First-principles data

We ran HISS on a hafnium-site vacancy (VHf) in monoclinic HfO2 (total magnetic moment 0 μB for q = 0 and 1 μB for q = -1) (remark: a lower electronic state was found; the carrier changes its orbital on the way; one vibration describes it poorly; the host also self-traps holes; such barriers missed their lab check, and real ones can be far lower) and found that its classical barrier to hole trapping by the defect in charge state -1, from configuration-coordinate curves is 0.06 eV and its Marcus barrier for hole capture in charge state -1 is 0.09 eV.
When N on Si's site in β-Si3N4 in P63/m (net spin 1 μB at charge -2 and 0 μB at charge -3) is calculated with r2SCAN (remark: the carrier changes its orbital on the way; such barriers missed their lab check, and real ones can be far lower), the ΔEb for electron capture, q = -2 (classical, from potential energy curves along the configuration coordinate) is 0.00 eV, the Marcus electron-capture barrier, q = -2 is 0.00 eV and the Marcus barrier for hole capture in charge state -3 is 0.36 eV.
When Tc on the Ga site in wurtzite gallium mononitride (spin state with total moment 1 μB for defect charge +1 and 0 μB for defect charge 0) is calculated with HISS (remark: from an extrapolated curve; such barriers missed their lab check, and real ones can be far lower), the classical barrier to hole trapping by the defect in charge state 0, from configuration-coordinate curves is 1.77 eV.